Calculated properties

formula & symmetry & system & method & remark & result \\
\hline
MnPtAs & F-43m & (110) surface, 6.3 Å film & DFT-PBE & doubtful: it includes the strain energy of another functional's geometry & surface energy γ 1.02 J/m^2 \\
monoclinic InGaO3 & C2/m & (100) slab, 12.7 Å film & hybrid DFT (HSE06) & - & CBM depth below vacuum 4.33 eV \\
In2Ga2S3Se & P3m1 & neutral S_{Se} center, under +1.5% of biaxial strain in the (0001) plane, 32-atom cell, from the pure elements & PBE+D3(BJ) & - & E_f -0.35 eV \\
rock-salt lithium chloride & Fm-3m & Mg_{Li} center, 1 in 27 & DFT (r2SCAN) & - & total spin magnetic moment of the cell 1 μB; maximum local spin moment 0.324 μB \\